Calculated properties

- HfTiNb4O8N4 (space group P21): G0W0 with the Bethe-Salpeter equation (from r²SCAN) calculated optical band gap (G0W0-BSE) 2.62 eV, lowest direct exciton energy (G0W0+BSE) 2.68 eV, calculated E_b of the optical-gap exciton 0.22 eV
- TlHg2O3 (space group Pmmn): PBEsol crystal density 10.68 g cm⁻³, formation energy with respect to competing phases 97 meV atom⁻¹, DOS at the Fermi level 0.12 per eV per atom
- La2AlI3 (space group P-3m1), wavelength: 555, thickness: 200: r²SCAN, from the optical spectrum conduction-electron plasma energy 2.43 eV
- Ba2CuMoO6 (space group Cmc21): HSE06 HSE06 bulk modulus 93 GPa, modulus of rigidity from HSE06 51 GPa, HSE06 Young's modulus 129 GPa
- VOs3BeB7 (space group P63mc): r2SCAN crystal density 10.85 g cm⁻³, formation energy with respect to competing phases 97 meV atom⁻¹, atomization energy per atom 6.61 eV/atom, DOS at the Fermi level 0.25 per eV per atom
- chalcopyrite CdGeAs2 (space group I-42d), temperature: 300, grain: 50: r2SCAN κ_L,c(300 K) from DFT (r2SCAN) + phonon BTE 7.42 W/(m K), fraction of bulk lattice thermal conductivity retained at a grain size of 50 nm at 300 K (r2SCAN) 31 %; vs experiment: thermal conductivity = 4.18 W/(m K)
- CaY7N8 (space group Fm-3m): r2SCAN shear modulus of elasticity 106 GPa, Young modulus 261 GPa
- TaMo3 (space group P4/mmm), (114) surface plane: r2SCAN vacuum work function 3.98 eV
- HfNb3C4 (space group P-3m1): r2SCAN magnetic moment per atom 0.00 μB per atom
- Ga3Rh5O12 (space group P1): r2SCAN K_0 248 GPa
- Hf7Ni3 (space group P63mc): r2SCAN K_0 123 GPa
- Ho2Pt (space group Pnma): r2SCAN shear modulus of elasticity 25 GPa, Young modulus 69 GPa